Computed values

With r2SCAN+rVV10, we obtain for a free-standing (110) film of 8 cation layers cut from polar orthorhombic (Pca21) HfO2 (polar axis c, with 3 × (O added as a peroxide) on each face per 36 Å² cell) (remark: not checked against measurements) an expansion (+) or contraction (−) of the 7–8 cation layer spacing relative to bulk (numbering starts at the face with the higher vacuum level) of -0.2 %.
Calculations on a free-standing (001) slab of polar orthorhombic (Pca21) Hf0.5Zr0.5O2 with 12 cation layers (polarized along c, alternating planes of hafnium and zirconium, F⁻ attached to the positive face and fluorine substituted for oxygen on the negative face, 1 of each per 26 Å²) with r2SCAN+rVV10 (remark: not checked against measurements) yield an expansion (+) or contraction (−) of the 7–8 cation layer spacing relative to bulk (numbering starts at the face the polarization points toward) of -0.1 %, an expansion (+) or contraction (−) of the 8–9 cation layer spacing relative to bulk (numbering starts at the face the polarization points toward) of -0.1 %, an expansion (+) or contraction (−) of the 9–10 cation layer spacing relative to bulk (numbering starts at the face the polarization points toward) of -0.2 %, an expansion (+) or contraction (−) of the 10–11 cation layer spacing relative to bulk (numbering starts at the face the polarization points toward) of 0.6 % and an expansion (+) or contraction (−) of the 11–12 cation layer spacing relative to bulk (numbering starts at the face the polarization points toward) of -0.9 %.
With r2SCAN+rVV10, we obtain for a t-ZrO2 (100) slab in vacuum (P42/nmc, 8 cation layers) (uncapped and unpassivated, modeled in a 1×2 cell, hkl referred to a 3.6 × 3.6 × 5.2 Å unit cell) (remark: this method missed its lab check; it may have no barrier to the lower form; only metastable) an expansion (+) or contraction (−) of the 7–8 cation layer spacing relative to bulk (numbering starts at the face with the higher vacuum level) of -23.7 %.